DFT results

Compound & Symmetry & System & Theory & Remark & Result \\
\hline
Al$_{2}$ClF$_{5}$ & I4/mmm, tetragonal & - & PBEsol & doubtful & m$_{h}$* (harmonic average over directions) 1.717 m_0 \\
Sn$_{2}$S$_{3}$Se & Ima2, orthorhombic & neutral missing sulfur atom (site 2 of 2), 24-atom host supercell, chemical potentials taken from the elemental phases & PBE & - & defect formation energy 1.22 eV \\